Task: estimate the DFT (r2SCAN) result for Zr4CuN2 (P21/m).
Answer: mean density of states in a window of roughly ±0.4 eV centred on EF 0.462 states/eV per atom

Task: estimate the hybrid DFT (HSE06) result for Cl substituting for F (3-fold site) in Na2ThF6 (P321) (1 in 18).
Answer: calculated largest energy gap near the Fermi level 7.668 eV and calculated energy gap between occupied and unoccupied states 7.668 eV

Q: What does r2SCAN+SOC give for Al substituting for In (next to 2 Sb and 2 Te) in AgIn3Sb2Te2 (P-4m2) (1 in 12)?
A: The substitution energy is -0.1 eV.

Q: What does DD-r2SCANH give for a lead atom occupying an aluminum lattice site (Pb_Al) in AlF5H2K2O (Cmcm, no. 63) (1 out of 4) (remark: doubtful)?
A: The calculated largest energy gap near the Fermi level is 4.840 eV.